DFT results

Calculations on B at the Σ9 (114)[1-10] symmetric tilt grain boundary in fcc Rh (interstitial, 0.82 solute atoms per nm²) with DFT (r2SCAN) yield a minimum B-Rh distance of 2.03 Å, a Bader-analysis charge state of the boron solute (negative = electrons gained) of 0.25 e and a normal expansion relative to the clean grain boundary of 0.05 Å. Calculations on Mg on Hf's site next to interstitial Cu in monoclinic HfO2 (P21/c) (charge -1) with DFT (r2SCAN) yield a ⟨q$_{Bader}$⟩ over 2 O atoms at 1.8 Å from the defect centre of -1.33 e, a Bader partial charge q on one oxygen atom lying 1.9 Å from the defect center of -1.36 e, a Bader partial charge q on one oxygen atom lying 2.5 Å from the defect center of -1.34 e, a ⟨q$_{Bader}$⟩ over 2 O atoms at 2.8 Å from the defect centre of -1.36 e, a Bader partial charge q on one oxygen atom lying 3.0 Å from the defect center of -1.31 e and a net Bader charge of one oxygen atom located 3.1 Å from the center of the defect, for the lower-valued of 2 kinds of site there of -1.40 e. Calculations on Pd migration by the vacancy mechanism in RhSi (Pnma) (on Rh's site, paired with a vacancy of Rh, axes b < a < c) with DFT (r2SCAN) yield a Bader atomic charge of palladium in the transition-state configuration of -0.66 e, a magnetic moment of Pd at the transition state of 0 μ_B, a relaxation volume at the saddle point of 3.3 Å3, a closest Pd-Si contact in the saddle-point configuration of 2.41 Å and a closest Pd-Rh contact in the saddle-point configuration of 2.89 Å. Calculations on the etch step (*Ge)(*Si)Ge(OH)2 + H2O(g) → (*Ge)Ge(OH)3 + *SiH (H2O breaking the Ge-Si back bond; once the site has reacted with 1 H2O) on hydrogen-passivated Si$_{0.5}$Ge$_{0.5}$(100)-2×1 surface with a single H bonded to every dimer atom (at the Ge that starts bonded to O at 1.79, O at 1.80, Si at 2.40 and Ge at 2.44 Å, whose 2.40 Å bond breaks, 1.22 nm² cell) with HSE06-D3(BJ)//r²SCAN+rVV10 (remark: not checked against measurements; one random arrangement of the alloy) yield an energy of adsorption before reaction (negative = favourable) of -0.47 eV and an energy of the product state with respect to the non-interacting reactants of 0.14 eV.